## HgZrF5 [P21/c]
r2SCAN meta-GGA results
zirconium electric field gradient (V$_{zz}$): -5.80 ×10²¹ V/m²
asymmetry parameter of the electric field gradient at Zr: 0.55
absolute value of the nuclear quadrupole coupling constant of zirconium: 24.7 MHz
highest-frequency Zr NQR line: 7.04 MHz

## Co3SnTe5 [P2/m]
r2SCAN meta-GGA results
tin electric field gradient (V$_{zz}$): 17.2 ×10²¹ V/m²
asymmetry parameter of the electric field gradient at Sn: 0.65

## tetragonal NbIn [I4/mmm, #139]
r2SCAN meta-GGA results
niobium electric field gradient (V$_{zz}$): 5.51 ×10²¹ V/m²
asymmetry parameter of the electric field gradient at Nb: 0.83
absolute value of the nuclear quadrupole coupling constant of niobium: 42.6 MHz
highest-frequency Nb NQR line: 6.68 MHz
indium electric field gradient (V$_{zz}$): 14.8 ×10²¹ V/m²
asymmetry parameter of the electric field gradient at In: 0.76

## SrMg4Rh2 [P42/mnm]
r2SCAN meta-GGA results
strontium electric field gradient (V$_{zz}$): 2.91 ×10²¹ V/m²
asymmetry parameter of the electric field gradient at Sr: 0.15
absolute value of the nuclear quadrupole coupling constant of strontium: 21.5 MHz
highest-frequency Sr NQR line: 3.57 MHz
magnesium electric field gradient (V$_{zz}$): 1.55 ×10²¹ V/m²
asymmetry parameter of the electric field gradient at Mg: 0.42

## orthorhombic BaPt$_2$Al$_5$ [Immm, #71]
r2SCAN meta-GGA results
barium electric field gradient (V$_{zz}$): 12.4 ×10²¹ V/m²
asymmetry parameter of the electric field gradient at Ba: 0.42
absolute value of the nuclear quadrupole coupling constant of barium: 71.0 MHz
highest-frequency Ba NQR line: 36.5 MHz

## rhombohedral Sc$_4$AgInGa$_2$ [R$\bar{3}$m, #166]
r2SCAN meta-GGA results
silver electric field gradient (V$_{zz}$): 0.97 ×10²¹ V/m²
asymmetry parameter of the electric field gradient at Ag: 0.00
indium electric field gradient (V$_{zz}$): -0.78 ×10²¹ V/m²
asymmetry parameter of the electric field gradient at In: 0.00
absolute value of the nuclear quadrupole coupling constant of indium: 14.5 MHz
highest-frequency In NQR line: 2.42 MHz

## monoclinic C$_{18}$H$_{10}$Cl$_2$N$_2$O$_4$ [P2$_1$/c, #14]
r²SCAN+rVV10 results
nitrogen electric field gradient (V$_{zz}$): -8.15 ×10²¹ V/m²
asymmetry parameter of the electric field gradient at N: 0.30
absolute value of the nuclear quadrupole coupling constant of nitrogen: 4.03 MHz
highest-frequency N NQR line: 3.32 MHz
chlorine electric field gradient (V$_{zz}$): 36.9 ×10²¹ V/m²
asymmetry parameter of the electric field gradient at Cl: 0.15

## SrCa3Au [P21/m]
r2SCAN meta-GGA results
strontium electric field gradient (V$_{zz}$): -1.86 ×10²¹ V/m²
asymmetry parameter of the electric field gradient at Sr: 0.59
absolute value of the nuclear quadrupole coupling constant of strontium: 13.7 MHz
highest-frequency Sr NQR line: 2.22 MHz

## Li2BaGeS4 [I-42m]
r2SCAN meta-GGA results
sulfur electric field gradient (V$_{zz}$): 14.0 ×10²¹ V/m²
asymmetry parameter of the electric field gradient at S: 0.07
absolute value of the nuclear quadrupole coupling constant of sulfur: 23.5 MHz
highest-frequency S NQR line: 11.8 MHz

## rhombohedral Li$_3$CeTe$_3$ [R$\bar{3}$, #148]
r²SCAN+rVV10 results
lithium electric field gradient (V$_{zz}$): -0.016 ×10²¹ V/m²
asymmetry parameter of the electric field gradient at Li: 0.57
absolute value of the nuclear quadrupole coupling constant of lithium: 0.016 MHz
highest-frequency Li NQR line: 0.008 MHz
tellurium electric field gradient (V$_{zz}$): 3.45 ×10²¹ V/m²
asymmetry parameter of the electric field gradient at Te: 0.51

## rhombohedral Sc$_8$Si$_3$AsTe$_4$ [R$\bar{3}$m, #166]
r2SCAN meta-GGA results
silicon electric field gradient (V$_{zz}$): -0.23 ×10²¹ V/m²
asymmetry parameter of the electric field gradient at Si: 0.94
arsenic electric field gradient (V$_{zz}$): -0.05 ×10²¹ V/m²
asymmetry parameter of the electric field gradient at As: 0.00
absolute value of the nuclear quadrupole coupling constant of arsenic: 0.407 MHz
highest-frequency As NQR line: 0.203 MHz

## V5Ga4 [I4/mmm]
r2SCAN meta-GGA results
gallium electric field gradient (V$_{zz}$): -6.72 ×10²¹ V/m²
asymmetry parameter of the electric field gradient at Ga: 0.58
absolute value of the nuclear quadrupole coupling constant of gallium: 27.8 MHz
highest-frequency Ga NQR line: 14.7 MHz

## monoclinic Sc$_3$ZrCo [C2/m, #12]
r2SCAN meta-GGA results
zirconium electric field gradient (V$_{zz}$): 2.50 ×10²¹ V/m²
asymmetry parameter of the electric field gradient at Zr: 0.42
absolute value of the nuclear quadrupole coupling constant of zirconium: 10.6 MHz
highest-frequency Zr NQR line: 3.08 MHz
cobalt electric field gradient (V$_{zz}$): -1.20 ×10²¹ V/m²
asymmetry parameter of the electric field gradient at Co: 0.60

## orthorhombic K$_7$TaAs$_4$ [Pmn2$_1$, #31]
r²SCAN+rVV10 results
tantalum electric field gradient (V$_{zz}$): 2.54 ×10²¹ V/m²
asymmetry parameter of the electric field gradient at Ta: 0.70
absolute value of the nuclear quadrupole coupling constant of tantalum: 194 MHz
highest-frequency Ta NQR line: 39.5 MHz

## In2As [P-3m1]
r²SCAN+rVV10 results
indium electric field gradient (V$_{zz}$): -3.51 ×10²¹ V/m²
asymmetry parameter of the electric field gradient at In: 0.00
absolute value of the nuclear quadrupole coupling constant of indium: 65.5 MHz
highest-frequency In NQR line: 10.9 MHz
arsenic electric field gradient (V$_{zz}$): 3.35 ×10²¹ V/m²
asymmetry parameter of the electric field gradient at As: 0.00

## orthorhombic Y$_3$Ga$_2$Al$_7$ [Cmmm, #65]
r2SCAN meta-GGA results
gallium electric field gradient (V$_{zz}$): -1.88 ×10²¹ V/m²
asymmetry parameter of the electric field gradient at Ga: 0.77
absolute value of the nuclear quadrupole coupling constant of gallium: 7.77 MHz
highest-frequency Ga NQR line: 4.25 MHz

## monoclinic Y$_4$SnSbTe$_2$ [P2/m, #10]
r²SCAN+rVV10 results
tin electric field gradient (V$_{zz}$): 1.13 ×10²¹ V/m²
asymmetry parameter of the electric field gradient at Sn: 0.22
antimony electric field gradient (V$_{zz}$): 1.92 ×10²¹ V/m²
asymmetry parameter of the electric field gradient at Sb: 0.51
absolute value of the nuclear quadrupole coupling constant of antimony: 25.2 MHz
highest-frequency Sb NQR line: 7.24 MHz

## monoclinic Cs$_2$Cu$_2$F$_7$ [C2/m, #12]
r2SCAN meta-GGA results
cesium electric field gradient (V$_{zz}$): -5.43 ×10²¹ V/m²
asymmetry parameter of the electric field gradient at Cs: 0.44
absolute value of the nuclear quadrupole coupling constant of cesium: 0.450 MHz
highest-frequency Cs NQR line: 0.095 MHz
copper electric field gradient (V$_{zz}$): -18.6 ×10²¹ V/m²
asymmetry parameter of the electric field gradient at Cu: 0.34

## LaMg2Pd2Sn2 [R-3m]
r2SCAN meta-GGA results
tin electric field gradient (V$_{zz}$): 1.55 ×10²¹ V/m²
asymmetry parameter of the electric field gradient at Sn: 0.00

## Ru6Al5As [Immm]
r2SCAN meta-GGA results
arsenic electric field gradient (V$_{zz}$): -1.45 ×10²¹ V/m²
asymmetry parameter of the electric field gradient at As: 0.06
absolute value of the nuclear quadrupole coupling constant of arsenic: 10.9 MHz
highest-frequency As NQR line: 5.44 MHz

## orthorhombic Fe$_5$CoPt$_4$ [Pmmm, #47]
r2SCAN meta-GGA results
cobalt electric field gradient (V$_{zz}$): 4.67 ×10²¹ V/m²
asymmetry parameter of the electric field gradient at Co: 0.73
absolute value of the nuclear quadrupole coupling constant of cobalt: 47.4 MHz
highest-frequency Co NQR line: 9.57 MHz

## CoCrN2 [I-42d]
r2SCAN meta-GGA results
cobalt electric field gradient (V$_{zz}$): 1.18 ×10²¹ V/m²
asymmetry parameter of the electric field gradient at Co: 0.00
absolute value of the nuclear quadrupole coupling constant of cobalt: 12.0 MHz
highest-frequency Co NQR line: 2.58 MHz
chromium electric field gradient (V$_{zz}$): -1.45 ×10²¹ V/m²
asymmetry parameter of the electric field gradient at Cr: 0.00

## tetragonal Cu$_3$Al [I4/mmm, #139]
r2SCAN meta-GGA results
aluminum electric field gradient (V$_{zz}$): 0.04 ×10²¹ V/m²
asymmetry parameter of the electric field gradient at Al: 0.00
absolute value of the nuclear quadrupole coupling constant of aluminum: 0.155 MHz
highest-frequency Al NQR line: 0.047 MHz

## orthorhombic SrPt$_6$Au$_6$ [Immm, #71]
r2SCAN meta-GGA results
strontium electric field gradient (V$_{zz}$): -0.59 ×10²¹ V/m²
asymmetry parameter of the electric field gradient at Sr: 0.20
absolute value of the nuclear quadrupole coupling constant of strontium: 4.34 MHz
highest-frequency Sr NQR line: 0.721 MHz